{"formula": "Sr2Sc2O5", "sg": "Ima2", "xc": "r²SCAN", "cell volume per atom [Å³ per atom]": 14.9}
{"formula": "BiCuTiO4", "sg": "Pc, no. 7", "xc": "r2SCAN+rVV10", "cell volume per atom [Å³ per atom]": 12.8}
{"formula": "Mn2Pd", "sg": "Cmcm", "xc": "r²SCAN", "cell volume per atom [Å³ per atom]": 14.9}
{"formula": "ZrCoNi2P", "sg": "Pmm2, no. 25", "case": "no spin", "xc": "r2SCAN+rVV10", "cell volume per atom [Å³ per atom]": 12.8}